| formula | symmetry | case | functional | remark | result |
|---|---|---|---|---|---|
| Mn monomer at an A step (square microfacet) on Ru(0001) | - | - | RPBE | the same calculation in r2SCAN+rVV10 missed its lab check on barriers | energy barrier for adatom hops across the upper terrace 0.139 eV; E_a for hopping along the step foot 0.464 eV; interlayer hopping barrier E_a, upper step edge → lower terrace 0.383 eV; E_ES (hopping), descent saddle relative to terrace saddle 0.423 eV; descent saddle-point energy for the exchange mechanism, relative to the upper-edge adsorption site 0.699 eV; Schwoebel barrier for exchange at the step edge (descent saddle less terrace saddle) 0.739 eV |
| F-terminated m-HfO2(-111) (18.3 F nm⁻²) | - | ligand transfer F* + SiBr4 → Br* + SiFBr3, which hands Br to a top Hf atom (originally bonded to 5 F and 3 O), surface unit cell of 1.31 nm² | transition-state theory on rev-vdW-DF2//r2SCAN+rVV10 | r2SCAN+rVV10 missed its lab check on barriers; a higher saddle may lie on the way; a lower path may exist; the products lie above the transition state; the starting site has a lower form; the surface is metastable, as it has a lower form | log10 of the reaction rate per free site (s⁻¹) from the gas at 1 Torr and 150 °C -10.9; log10 of the reaction rate per free site (s⁻¹) from the gas at 1 Torr and 250 °C -8.8; log10 of the reaction rate per free site (s⁻¹) from the gas at 1 Torr and 350 °C -7.3; log10 k_ads→TS (s⁻¹) at 150 °C, adsorbed state as reactant -2.8; log10 k_ads→TS (s⁻¹) at 250 °C, adsorbed state as reactant 0.0; log10 k_ads→TS (s⁻¹) at 350 °C, adsorbed state as reactant 1.9 |
| monoclinic ZrO2(-111) hydroxylated to 4.5 bridged OH groups/nm² | - | C atom (bonded to 3 H and C; one of 4 alike) of intact adsorbed SiH2(NEt2)2, at a coverage of 0.75/nm² | PBEsol ΔSCF on r2SCAN+rVV10 geometries | not checked against measurements; a bond of the surface opens | C 1s core-level shift (CLS) relative to C bonded to 3 H and C in gas-phase SiH2(NEt2)2 -0.64 eV |
| ZrC | Fm-3m | neutral Zr vacancy | RPBE on r2SCAN geometries | not checked against measurements; a lower resting form isn't counted; the vacancy reconstructs | defect formation energy with the Zr chemical potential set to bulk Zr 7.50 eV |
| the reaction Co(acac)3* → Co(CH3C(O)CHC(CH2)O)(acac)2* + H* on Co/Si-terminated CoSi(100) precovered with 2.6 CH3 per nm² | - | 1.56 nm² cell, acac: acetylacetonate | harmonic transition-state theory on RPBE//rev-vdW-DF2 | any barrier to entering the layer is left out; may be too fast, as any rise to the separated fragments isn't counted | decadic logarithm of the reactive sticking coefficient at 300 °C in the absence of blocking by the layer -29.8 |
| O_i near the SiO2/4H-SiC interface, polar (0001) and (000-1) faces | - | 0.6 Å into the amorphous SiO2 from interface 2, the C face, (000-1), of 4H-SiC against SiO2, bonded to 1 C + 2 Si at charge +2, bonded to 2 Si at charge -2 | HSE06 | one site in one model; this method missed its lab check; includes rebonding | ΔQ = (Σ m_i ΔR_i²)^½ between charge states 0 and -2 8.3 amu^½ Å |
| GaP | - | phosphorus-site vacancy next to a nitrogen-for-phosphorus substitution (V_P–N_P), charge 0, spin 1/2, about C1 symmetry, nucleus: Ga with 4 P at 2.36 to 2.37 Å, 3.93 Å from the atom with the most spin | r2SCAN on HSE06 geometries | this charge is never the stable one; the isotropic part lacks core polarization; in a test radical the isotropic part was over 25% off the all-electron value | A_iso(⁶⁹Ga) 80.2 MHz; dipolar hyperfine coupling T(⁶⁹Ga) (A∥ = A_iso + 2T) 4.62 MHz |
| ZnO(10-10) (wurtzite, P6_3mc, clean surface) | - | etch step CF3I(g) → CF3 (on 1 O) + I (on 2 Zn) (CF3I breaking its C-I bond), 1.34 nm² supercell | r2SCAN+rVV10 | charges from the smooth valence density | net charge of the gas-derived atoms at the transition state from Bader analysis -0.12 e; net Bader charge on the atoms originating from the gas, with the products adsorbed 0.10 e |
| elementary step BH2OC(CH3)(CHC(CH3)(O))* → BHOC(CH3)(CHC(CH3)(O))* + H* over the Rh(100) slab | - | - | harmonic transition-state theory on rev-vdW-DF2 | this method missed its lab check on barriers; a lower, chelated state may have been missed | log10(k_f/s⁻¹) at 200 °C 11.2; log10(k_f/s⁻¹) at 300 °C 11.5; log10(k_f/s⁻¹) at 400 °C 11.7 |
| water attack on cluster-modeled SiO2 (Si(OSiH3)F2-OSiH3) with Si-O bond rupture in aqueous solution | - | associative mechanism, in pure water, 4 extra water molecules treated explicitly | ωB97M-V/SMD//B3LYP-D4 | this method missed its lab check | ΔG of the reactant complex vs. separated reactants (25 °C) 26.6 kJ/mol; ΔG‡(TS1) vs. separated reactants (Si–O formation, 25 °C) 42.3 kJ/mol; ΔG for forming the first intermediate, an adduct, from the separate reactants at 25 °C 30.0 kJ/mol; free energy of the hydrogen-transfer transition state TS2 with respect to the isolated reactants at 25 °C 33.8 kJ/mol; Gibbs free energy of the second intermediate (adduct) relative to the separated reactants at 25 °C 27.6 kJ/mol; ΔG‡ of TS3 (step with 2 H transfers) with respect to the separated reactants at 25 °C 45.2 kJ/mol |
| aqueous cleavage of the Ge-H bond of GeH2(GeH3)-H (a cluster model of germanium) by acid hydrolysis with H3O⁺ | - | 3 extra explicit H2O, [etchant] = 1 M, direct route, no adduct | ωB97M-V/C-PCM//B3LYP-D4 | this method missed its lab check; ωB97M-V's barriers for Ge and SiGe are far above those from measured etch rates | largest free energy barrier at 25 °C measured from the reactants or any preceding minimum 151.0 kJ/mol; decadic logarithm of the Eyring–Polanyi rate per bond in s⁻¹ at 25 °C with etchant at 1 mol dm⁻³ -13.7 |
| sulfur vacancy with an added nitrogen atom near the interface of amorphous SiO2 deposited on monolayer MoS2 | - | located in the single layer of MoS2, 1.5 Å off interface #1 | HSE06+D3(BJ) | one site in one model | total spin magnetisation in charge state +1 0.00 μ_B; shortest bond length of the N atom, to Mo, charge state +1 1.964 angstrom; net atomic charge on the N atom from IAO population analysis, charge state +1 -0.57 e |